With DFT (PBEsol), we obtain for BaCaCO3F2 (space group P63/mmc) a formation energy of -2.9 eV per atom. With DFT (PBEsol), we obtain for BeO2 (space group Pa-3) a static dielectric constant of 13. Calculations on Al₄BP₅ (space group R3m, #160) with PET-MAD-S 1.6 (machine-learned potential) yield a volume of 19 Å³ per atom. Calculations on BaSrSbCl (space group R3m) with HSE06 hybrid DFT yield a volume of 38 Å³ per atom.